Simulation summary

the gas-phase reaction HfCl4 + cyclo[OSiH2OSiH2] → Hf(OSiH2OSiH2Cl)Cl3 (second reactant: a molecular model of a siloxane ring of two Si; surface modeled: silica) was studied in ωB97X-D3(BJ) (remark: the new group bends back onto the metal, which a surface may not allow), where its Hirshfeld charge at the Hf center of the product equals 0.66 e and its q(Si) at the reaction center of the product molecule (Hirshfeld) equals 0.45 e.